Relaxed structures from a DFT study of HNMe2 adsorbed on GaAs(100)-(2×2), ending in As-S pairs

They can include metastable forms and reference structures, such as a clean host or a free molecule. Learned potentials proposed many of the starting structures, and made any amorphous part.

A slab (As36C2Ga32H11NS4), relaxed in r2SCAN+rVV10 with the first 36 atoms held:
86
Lattice="11.2952 0 0 0 11.2952 0 0 0 34" pbc="T T F"
H 3.928 4 5
H 10.191 4.471 5
H 9.575 9.648 5
H 4.544 10.119 5
As 6.583 0.917 6.046
As 1.889 1.906 6.046
As 0.935 6.565 6.046
As 7.536 7.554 6.046
As 3.643 3.648 6.442
As 10.476 4.823 6.442
As 9.291 9.296 6.442
As 4.828 10.471 6.442
Ga 2.82 0.202 7.57
Ga 5.652 2.622 7.57
Ga 0.201 2.829 7.589
Ga 2.623 5.642 7.589
Ga 8.467 5.849 7.57
Ga 0.004 8.27 7.57
Ga 5.848 8.477 7.589
Ga 8.271 11.29 7.589
As 9.883 1.412 8.9
As 7.059 4.236 8.859
As 4.236 7.059 8.9
As 1.412 9.883 8.859
As 4.236 1.412 9.121
As 9.883 7.059 9.121
As 1.412 4.236 9.159
As 7.059 9.883 9.159
Ga 0 0 10.432
Ga 5.648 0 10.432
Ga 2.824 2.824 10.432
Ga 8.471 2.824 10.432
Ga 0 5.648 10.432
Ga 5.648 5.648 10.432
Ga 2.824 8.471 10.432
Ga 8.471 8.471 10.432
As 1.458 1.358 11.841
As 7.019 1.454 11.846
As 4.301 4.189 11.841
As 9.818 4.293 11.841
As 7.102 7.008 11.846
As 1.378 7.108 11.846
As 9.939 9.826 11.841
As 4.172 9.939 11.849
Ga 11.273 2.823 13.078
Ga 2.877 5.674 13.106
Ga 5.628 8.468 13.099
Ga 8.47 11.267 13.105
Ga 5.652 2.825 13.405
Ga 8.457 5.635 13.419
Ga 0.026 8.495 13.405
Ga 2.804 11.288 13.432
As 9.886 1.396 14.409
As 1.431 4.234 14.374
As 7.024 9.884 14.443
As 4.24 7.095 14.478
As 4.242 1.423 14.896
As 7.057 4.218 14.921
As 9.9 7.062 14.885
As 1.402 9.877 14.933
Ga 8.563 2.547 16.043
Ga 2.604 2.936 16.035
Ga 0.278 5.555 16.014
Ga 11.187 0.224 16.059
Ga 5.544 5.861 16.081
Ga 2.991 8.345 16.142
Ga 8.256 8.578 16.051
Ga 5.771 11.13 16.117
S 10.453 3.677 17.169
S 3.685 4.783 17.234
S 9.327 10.429 17.229
H 8.565 5.566 17.334
S 4.638 9.493 17.303
As 7.657 0.769 17.567
As 0.804 2.036 17.556
As 2.042 6.449 17.565
As 6.684 7.453 17.659
N 8.183 5.967 18.191
H 9.766 7.35 18.303
H 6.786 4.401 18.371
C 9.273 6.615 18.94
C 7.549 4.893 18.975
H 8.295 4.16 19.289
H 10.002 5.871 19.269
H 7.07 5.338 19.848
H 8.845 7.129 19.8

A slab (As36C2Ga32H11NS4), relaxed in r2SCAN+rVV10 with the first 36 atoms held:
86
Lattice="11.2952 0 0 0 11.2952 0 0 0 34" pbc="T T F"
H 3.928 4 5
H 10.191 4.471 5
H 9.575 9.648 5
H 4.544 10.119 5
As 6.583 0.917 6.046
As 1.889 1.906 6.046
As 0.935 6.565 6.046
As 7.536 7.554 6.046
As 3.643 3.648 6.442
As 10.476 4.823 6.442
As 9.291 9.296 6.442
As 4.828 10.471 6.442
Ga 2.82 0.202 7.57
Ga 5.652 2.622 7.57
Ga 0.201 2.829 7.589
Ga 2.623 5.642 7.589
Ga 8.467 5.849 7.57
Ga 0.004 8.27 7.57
Ga 5.848 8.477 7.589
Ga 8.271 11.29 7.589
As 9.883 1.412 8.9
As 7.059 4.236 8.859
As 4.236 7.059 8.9
As 1.412 9.883 8.859
As 4.236 1.412 9.121
As 9.883 7.059 9.121
As 1.412 4.236 9.159
As 7.059 9.883 9.159
Ga 0 0 10.432
Ga 5.648 0 10.432
Ga 2.824 2.824 10.432
Ga 8.471 2.824 10.432
Ga 0 5.648 10.432
Ga 5.648 5.648 10.432
Ga 2.824 8.471 10.432
Ga 8.471 8.471 10.432
As 1.457 1.358 11.841
As 7.02 1.454 11.846
As 4.301 4.189 11.842
As 9.818 4.293 11.841
As 7.102 7.009 11.846
As 1.378 7.108 11.846
As 9.938 9.826 11.841
As 4.172 9.939 11.85
Ga 11.273 2.823 13.077
Ga 2.878 5.674 13.107
Ga 5.629 8.468 13.1
Ga 8.47 11.266 13.106
Ga 5.653 2.824 13.404
Ga 8.457 5.636 13.418
Ga 0.025 8.494 13.404
Ga 2.803 11.289 13.432
As 9.883 1.398 14.409
As 1.427 4.236 14.374
As 7.021 9.884 14.445
As 4.236 7.099 14.479
As 4.239 1.426 14.896
As 7.055 4.221 14.92
As 9.897 7.064 14.884
As 1.397 9.88 14.932
Ga 8.56 2.551 16.042
Ga 2.598 2.939 16.034
Ga 0.274 5.558 16.015
Ga 11.182 0.227 16.06
Ga 5.543 5.866 16.078
Ga 2.986 8.353 16.141
Ga 8.254 8.579 16.052
Ga 5.767 11.133 16.117
S 10.448 3.68 17.171
S 3.68 4.79 17.231
S 9.322 10.432 17.231
H 8.565 5.571 17.339
S 4.634 9.496 17.301
As 7.653 0.773 17.566
As 0.8 2.039 17.556
As 2.038 6.454 17.564
As 6.683 7.452 17.66
N 8.176 5.969 18.195
H 9.746 7.367 18.327
H 6.783 4.399 18.364
C 7.538 4.894 18.975
C 9.26 6.619 18.953
H 8.285 4.164 19.296
H 9.995 5.879 19.275
H 7.05 5.339 19.841
H 8.825 7.119 19.818

A slab (As36C2Ga32H11NS4), relaxed in r2SCAN+rVV10 with the first 36 atoms held:
86
Lattice="11.2952 0 0 0 11.2952 0 0 0 34" pbc="T T F"
H 3.928 4 5
H 10.191 4.471 5
H 9.575 9.648 5
H 4.544 10.119 5
As 6.583 0.917 6.046
As 1.889 1.906 6.046
As 0.935 6.565 6.046
As 7.536 7.554 6.046
As 3.643 3.648 6.442
As 10.476 4.823 6.442
As 9.291 9.296 6.442
As 4.828 10.471 6.442
Ga 2.82 0.202 7.57
Ga 5.652 2.622 7.57
Ga 0.201 2.829 7.589
Ga 2.623 5.642 7.589
Ga 8.467 5.849 7.57
Ga 0.004 8.27 7.57
Ga 5.848 8.477 7.589
Ga 8.271 11.29 7.589
As 9.883 1.412 8.9
As 7.059 4.236 8.859
As 4.236 7.059 8.9
As 1.412 9.883 8.859
As 4.236 1.412 9.121
As 9.883 7.059 9.121
As 1.412 4.236 9.159
As 7.059 9.883 9.159
Ga 0 0 10.432
Ga 5.648 0 10.432
Ga 2.824 2.824 10.432
Ga 8.471 2.824 10.432
Ga 0 5.648 10.432
Ga 5.648 5.648 10.432
Ga 2.824 8.471 10.432
Ga 8.471 8.471 10.432
As 1.456 1.36 11.837
As 4.303 4.186 11.836
As 9.813 4.298 11.845
As 7.102 7.009 11.846
As 9.941 9.825 11.836
As 4.174 9.937 11.85
As 7.019 1.457 11.851
As 1.375 7.109 11.851
Ga 11.272 2.823 13.075
Ga 2.877 5.666 13.099
Ga 5.629 8.467 13.102
Ga 8.477 11.266 13.099
Ga 5.664 2.848 13.411
Ga 8.45 5.641 13.431
Ga 0.002 8.482 13.41
Ga 2.803 11.289 13.421
As 9.886 1.395 14.407
As 1.429 4.233 14.371
As 7.051 9.865 14.438
As 4.255 7.069 14.471
As 4.238 1.436 14.877
As 7.051 4.243 14.948
As 9.876 7.067 14.911
As 1.386 9.881 14.913
Ga 8.577 2.567 16.037
Ga 2.602 2.939 16.033
Ga 0.256 5.539 16.011
Ga 11.18 0.222 16.06
Ga 5.551 5.897 16.144
Ga 2.945 8.313 16.079
Ga 8.223 8.57 16.119
Ga 5.805 11.173 16.054
S 10.469 3.66 17.179
S 3.667 4.793 17.242
S 4.639 9.488 17.201
S 9.318 10.443 17.245
As 0.813 2.025 17.549
As 7.648 0.79 17.555
As 2.021 6.457 17.553
As 6.456 7.678 17.724
H 7.846 4.447 18.026
H 9.687 6.289 17.996
C 7.569 4.84 19.003
N 7.883 6.268 19.046
C 9.311 6.578 18.976
H 6.496 4.704 19.146
H 9.451 7.652 19.103
H 9.888 6.037 19.734
H 8.117 4.275 19.764
H 7.506 6.659 19.903
